Computed values

TaVO5 [Pnma] by DFT (r2SCAN) => wavenumber of the most intense Raman band 781 cm⁻¹, area percentage of the strongest Raman peak 16, Raman efficiency of the strongest peak 430 ×10⁻⁹ per cm per sr, summed Raman efficiency ΣS_i (all peaks) 2600 ×10⁻⁹ per cm per sr, isotropic average of the electronic dielectric tensor 4.38
Cu2Nb8O21 [C2/m] by DFT (r2SCAN) => wavenumber of the most intense Raman band 559 cm⁻¹, area percentage of the strongest Raman peak 22, Raman efficiency of the strongest peak 8000 ×10⁻⁹ per cm per sr, summed Raman efficiency ΣS_i (all peaks) 37000 ×10⁻⁹ per cm per sr, isotropic average of the electronic dielectric tensor 7.41
Mg6ZrO8 [Fm-3m] by DFT (r2SCAN) => wavenumber of the most intense Raman band 689 cm⁻¹, area percentage of the strongest Raman peak 76, Raman efficiency of the strongest peak 56 ×10⁻⁹ per cm per sr, summed Raman efficiency ΣS_i (all peaks) 73 ×10⁻⁹ per cm per sr, isotropic average of the electronic dielectric tensor 3.19
La4NS3Cl3 [P6_3mc] by DFT (r2SCAN) => wavenumber of the most intense Raman band 138 cm⁻¹, area percentage of the strongest Raman peak 13, Raman efficiency of the strongest peak 160 ×10⁻⁹ per cm per sr, summed Raman efficiency ΣS_i (all peaks) 1200 ×10⁻⁹ per cm per sr, isotropic average of the electronic dielectric tensor 5.17
TiNb(PO4)3 [R3c] by DFT (r2SCAN) => wavenumber of the most intense Raman band 991 cm⁻¹, area percentage of the strongest Raman peak 15, Raman efficiency of the strongest peak 160 ×10⁻⁹ per cm per sr, summed Raman efficiency ΣS_i (all peaks) 1100 ×10⁻⁹ per cm per sr, isotropic average of the electronic dielectric tensor 3.51
InBF4 [Pnma] by DFT (r2SCAN) => wavenumber of the most intense Raman band 762 cm⁻¹, area percentage of the strongest Raman peak 64, Raman efficiency of the strongest peak 21 ×10⁻⁹ per cm per sr, summed Raman efficiency ΣS_i (all peaks) 33 ×10⁻⁹ per cm per sr, isotropic average of the electronic dielectric tensor 2.49
hcp Ag [P63/mmc] by DFT (r2SCAN) => wavenumber of the most intense Raman band 66 cm⁻¹
ZnAlON [Pmc2_1] by DFT (r2SCAN) => wavenumber of the most intense Raman band 353 cm⁻¹, area percentage of the strongest Raman peak 25, Raman efficiency of the strongest peak 51 ×10⁻⁹ per cm per sr, summed Raman efficiency ΣS_i (all peaks) 200 ×10⁻⁹ per cm per sr, isotropic average of the electronic dielectric tensor 4.20